Calculated properties

[r2SCAN] amorphous InGaZnO4 of low density (5.24 g/cm³), O atom (bonded to 2 In and 2 Zn; 3.43 Å from the defect) at interstitial H (charge +1; as a hydroxyl; nearest metals Zn at 2.5 Å, Zn at 2.6 Å, Zn at 2.6 Å, In at 2.7 Å and In at 3.2 Å) (remark: such values missed their lab check; a learned potential made the glass; includes a lasting rearrangement of the glass): oxygen-17 quadrupolar coupling C_Q = 1.30 MHz, asymmetry parameter of the nuclear quadrupole interaction = 0.32